trigonal EuScNb2N4 [P-3m1, trigonal] was studied in the learned potential PET-OMATPES, at its own relaxed structure and not DFT's, where its volume in a learned potential, at its own relaxed structure equals 11.87 Å³ per atom, its formation energy in a learned potential, at its own relaxed structures equals -1.543 eV per atom and its energy above rivals in a learned potential, at its own relaxed structures equals 5 meV per atom.